Calculated properties

Crystal  Symmetry  Case  Theory  Remark  Specific surface energy [J/m²]  observed
Li3As (lithium arsenide)  Pm-3m  (111) surface plane, film 11.4 angstroms in thickness  DFT-PBE  doubtful: it includes the strain energy of another functional's geometry  0.5  -
intermetallic Fe2PtPd  Pmmm  (110) surface plane, film 6.5 angstroms in thickness  DFT-PBEsol  -  2.1  -
γ-AlLiO2  -  (001) surface plane, film 4.7 angstroms in thickness  DFT-PBE  -  1.6  -
hcp Fe  -  (0001) surface plane, film 15.4 angstroms in thickness  DFT (LDA)  doubtful: it includes the strain energy of another functional's geometry  3.6  Fe (phase not stated): mean surface energy 2 J/m² (solid, at elevated temperature)
rock-salt NbC  -  (001) surface plane, film 13.4 angstroms in thickness  DFT-PBEsol  doubtful: it includes the strain energy of another functional's geometry  1.7  NbC (Fm-3m): mean surface energy 2.35 J/m²
Mg2ZnO3  P-3m1  (10-10) surface, 7.8 Å film  PBE+D3(BJ)  doubtful: it includes the strain energy of another functional's geometry  3.0  -
C2Si  P3m1  (11-20) surface plane, film 5.9 angstroms in thickness  PW91  doubtful: it includes the strain energy of another functional's geometry  1.3  -
wurtzite CdS  P63mc  (10-10) surface, 7.3 Å film  MACE-MPA-0 (machine-learned potential)  -  0.3  -
intermetallic NbWMo2  Cmm2  (010) surface plane, film 4.5 angstroms in thickness  WC  doubtful: it includes the strain energy of another functional's geometry  3.1  -
NaMnP (sodium manganese phosphide)  P4/nmm  (100) surface plane, film 5.6 angstroms in thickness  DFT-PBE  doubtful: it includes the strain energy of another functional's geometry  0.9  -
AlInPSb  R3m  (11-20) surface plane, film 4.3 angstroms in thickness  DFT-PBEsol  -  0.5  -
SrAlGe (strontium aluminum germanide)  P-6m2  (11-20) surface plane, film 10.8 angstroms in thickness  DFT (LDA)  doubtful: it includes the strain energy of another functional's geometry  1.0  -
ilmenite-type SnMgO3  R-3  (11-20) surface plane, film 7.9 angstroms in thickness  SevenNet-0+D3(BJ) (machine-learned potential)  -  1.7  -
intermetallic SrMg  Pm-3m  (110) surface plane, film 8.9 angstroms in thickness  DFT (LDA)  doubtful: it includes the strain energy of another functional's geometry  0.6  -
NaCl (sodium chloride)  -  (110) surface plane, film 15.8 angstroms in thickness  DFT-PBEsol  -  0.4  NaCl (Fm-3m): surface energy 0.3 J/m² (experimental)
TiTaSi4 (titanium tantalum silicide)  F222  (110) surface plane, film 4.2 angstroms in thickness  PET-MAD-S 1.6 (machine-learned potential)  -  2.1  -
rock-salt InTe  -  (001) surface plane, film 12.3 angstroms in thickness  DFT-PBEsol  doubtful  0.3  -
Ca2CuO3 (calcium copper oxide)  Immm  (001) surface plane, film 12.0 angstroms in thickness  DFT-PBEsol  -  0.9  -
intermetallic AgCu6  C2/m  (001) surface plane, film 5.7 angstroms in thickness  PET-OMAD-S (machine-learned potential)  -  2.1  -
Mn2RuPtP2  Pmn21  (100) surface, 5.4 Å film  DFT (r2SCAN)  doubtful: it includes the strain energy of another functional's geometry  1.6  -
TiWC2 (titanium tungsten carbide)  R-3m  (11-20) surface plane, film 4.5 angstroms in thickness  DFT (LDA)  -  3.7  -
ordered InP0.5As0.5  P213  (001) surface plane, film 3.7 angstroms in thickness  DFT (r2SCAN)  -  0.3  -
PdRuGeSi  P21  (100) surface plane, film 9.6 angstroms in thickness  DFT (r2SCAN)  -  1.4  -
TiSi  Cmmm  (010) surface, 12.3 Å film  DFT-PBE  doubtful: it includes the strain energy of another functional's geometry  1.1  -
AuCu3-type In3Sc  -  (111) surface plane, film 10.3 angstroms in thickness  PET-OMat-S (machine-learned potential)  -  0.5  -
intermetallic CuSc  Cmcm  (010) surface plane, film 19.8 angstroms in thickness  LDA (VWN)  doubtful: it includes the strain energy of another functional's geometry  1.4  -
intermetallic Li3Bi  P63/mmc  (0001) surface plane, film 4.3 angstroms in thickness  PBE+D3(BJ)  doubtful: it includes the strain energy of another functional's geometry  0.6  -
VReB4  P-6m2  (11-20) surface, 8.6 Å film  DFT-PBEsol  -  3.7  -
ilmenite-type NbLiO3  -  (0001) surface plane, film 18.9 angstroms in thickness  MACE-MPA-0+D3(BJ) (machine-learned potential)  -  0.7  -
ordered GaP0.5As0.5  Pmc21  (110) surface plane, film 10.3 angstroms in thickness  PET-MAD-S 1.6+D3(BJ) (machine-learned potential)  -  0.8  -
Ru  -  (10-10) surface plane, film 18.6 angstroms in thickness  EAM (force field)  -  2.9  -
InGaS3  R32  (10-10) surface, 3.7 Å film  vdW-DF-cx  doubtful: it includes the strain energy of another functional's geometry  0.2  -